Calculated properties

* Ni₃Au₂CuSn₆ in No. 162, neutral nickel antisite on the gold site (NiAu), 36-atom supercell, referenced to the pure elements: BEEF-vdW (remark: doubtful: it includes the strain energy of another functional's geometry) formation energy -0.5 eV
* MgZn₃S₄ in No. 156, neutral missing zinc atom (VZn) (site 5 of 6), 48-atom supercell, referenced to the pure elements: GGA-PBEsol formation energy 4.3 eV
* SrPO₃F in No. 14, neutral missing strontium atom (VSr), 24-atom supercell, referenced to the pure elements: r2SCAN meta-GGA formation energy 11.9 eV
* ZrMnPt₂ in No. 139, neutral missing zirconium atom (VZr), 32-atom supercell, referenced to the pure elements: r2SCAN meta-GGA formation energy 2.8 eV